BaAl2Si2 [Cmcm], (001) face, top layer Ba, then Si and, on the other side, top layer Si, then Al / r²SCAN / mean surface energy: 0.89 J/m² / mean tensile surface stress averaged over directions: -0.3 N/m
Sc2NiCuGa4 [Amm2], (102) face, top layer a half layer of Sc, then Sc and Ga and, on the other side, top layer a half layer of Sc, then Ga / r²SCAN / mean surface energy: 1.58 J/m² / mean tensile surface stress averaged over directions: 1.4 N/m
Ca8Al3 [P-1], (001) face, top layer a half layer of Ca, then Ca and, on the other side, top layer a half layer of Ca, then 3 Ca / r²SCAN / mean surface energy: 0.64 J/m² / mean tensile surface stress averaged over directions: 0.8 N/m
UPtAl [P-62m], (11-21) surface, ending in Al over Pt and, on the other side, ending in 2 Pt over 2 U / r²SCAN / mean surface energy: 1.39 J/m² / mean tensile surface stress averaged over directions: 1.5 N/m
Ca3Ni4Ga4 [I-43m], (110) face, top layer Ga, then 2 Ca and, on the other side, top layer Ni, then CaNi2Ga2 / r²SCAN / mean surface energy: 1.33 J/m² / mean tensile surface stress averaged over directions: 1.4 N/m
ScCuSi [P-62m], (10-10) face, top layer a half layer of Cu, then Si and, on the other side, top layer a half layer of Cu, then ScCuSi / r²SCAN / mean surface energy: 1.89 J/m² / mean tensile surface stress averaged over directions: 0.8 N/m
Sr2Ir5B4 [Fmmm], (111) face, top layer Ir, then Sr and, on the other side, top layer Sr, then B / r²SCAN / mean surface energy: 1.92 J/m² / mean tensile surface stress averaged over directions: 1.8 N/m
Fe13Ge3 [Pm-3m], (110) face, top layer Fe7Ge, then Fe6Ge2 and, on the other side, top layer Fe6Ge2, then Fe7Ge / r²SCAN / mean surface energy: 1.95 J/m² / mean tensile surface stress averaged over directions: 1.7 N/m
Mn3Al9Si [P6_3/mmc], (10-11) face, top layer 2 Al, then Al and, on the other side, top layer Mn, then Si, Mn and 2 Al / r²SCAN / mean surface energy: 1.51 J/m² / mean tensile surface stress averaged over directions: 1.3 N/m
Sr2YbTaO6 [P21/c], (001) surface, ending in O over 2 Sr and, on the other side, ending in 2 O over YbTa / r²SCAN / mean surface energy: 1.22 J/m² / filled surface states above valence top: 0.21 eV / mean tensile surface stress averaged over directions: 1.0 N/m
Heusler Co2TiSn [Fm-3m], (100) face, top layer TiSn, then 2 Co and, on the other side, top layer 2 Co, then TiSn / r²SCAN / mean surface energy: 2.38 J/m² / mean tensile surface stress averaged over directions: 2.6 N/m
Ca5MgIn4 [P4/mmm], (100) face, top layer 5 Ca, then MgIn4 and, on the other side, top layer MgIn4, then 5 Ca / r²SCAN / mean surface energy: 0.87 J/m² / mean tensile surface stress averaged over directions: 0.5 N/m
Hg2CdSeS2 [Cmc2_1], (110) face, top layer Hg2S2, then HgCdSeS and, on the other side, top layer HgCdSeS, then HgCdSeS / r²SCAN+rVV10 / mean surface energy: 0.34 J/m² / mean tensile surface stress averaged over directions: 0.2 N/m
VCr3Al2C2 [P3m1], (10-10) face, top layer Al (out of VCrAl), then 2 Cr (out of Cr2Al) and 2 C and, on the other side, top layer Al (out of Cr2Al), then VCr (out of VCrAl) and 2 C / r²SCAN / mean surface energy: 2.00 J/m² / mean tensile surface stress averaged over directions: 1.3 N/m
BaNiSn2Ge [I4mm], (101) face, top layer Ba, then Sn and Ni and, on the other side, top layer Sn, then Ge / r²SCAN / mean surface energy: 0.81 J/m² / mean tensile surface stress averaged over directions: 1.4 N/m
Bi6Ti3RuO18 [P1], (010) face, top layer 3 O (out of 4 O), then 2 O and 3 Bi and, on the other side, top layer O (out of 4 O), then 2 O / r²SCAN / mean surface energy: 0.97 J/m² / mean tensile surface stress averaged over directions: -0.2 N/m
CoGa3 [P4_2/mnm], (001) face, top layer a half layer of Ga, then Ga and, on the other side, top layer a half layer of Ga, then CoGa / r²SCAN / mean surface energy: 1.18 J/m² / mean tensile surface stress averaged over directions: 1.2 N/m
Y3Si5 [Fdd2], (001) face, top layer 2 Si, then Si and, on the other side, top layer 2 Si, then 3 Y / r²SCAN / mean surface energy: 1.01 J/m² / mean tensile surface stress averaged over directions: 1.4 N/m
Sr2MgGa7 [P-4m2], (100) surface, ending in SrMgGa3 over SrGa4 and, on the other side, ending in SrGa4 over SrMgGa3 / r²SCAN / mean surface energy: 0.83 J/m² / mean tensile surface stress averaged over directions: 1.4 N/m
Sr2Ni3CuSi2 [P3m1], (10-11) surface, ending in half a plane of Ni over Si and, on the other side, ending in half a plane of Ni over Cu / r²SCAN / mean surface energy: 1.39 J/m² / mean tensile surface stress averaged over directions: 0.7 N/m
Ba6Ga5N [R-3c], (10-11) face, top layer Ga, then Ga, Ba, BaGa (out of Ba2Ga) and Ba and, on the other side, top layer Ba (out of Ba2Ga), then Ba and N / r²SCAN / mean surface energy: 0.63 J/m² / mean tensile surface stress averaged over directions: 0.4 N/m
(O2)PdF5 [P1], (013) face, top layer F (out of (O2)PdF5), then O2PdF4 (out of (O2)PdF5) and (O2)PdF5 / r²SCAN+rVV10 / mean surface energy: 0.26 J/m² / mean tensile surface stress averaged over directions: -0.3 N/m
SrNi2Sn2 [P4/nmm], (101) face, top layer 2 Sr, then NiSn and, on the other side, top layer NiSn, then NiSn and NiSn / r²SCAN / mean surface energy: 1.06 J/m² / mean tensile surface stress averaged over directions: 0.9 N/m
Mn3V(PO4)6 [R3], (10-11) face, top layer O (out of PO), then Mn, P (out of PO) and O and, on the other side, top layer O (out of PO), then O, P (out of PO) and 2 O / r²SCAN (remark: The work function lies outside the usual range, so it may be wrong) / mean surface energy: 1.17 J/m² / mean tensile surface stress averaged over directions: -0.3 N/m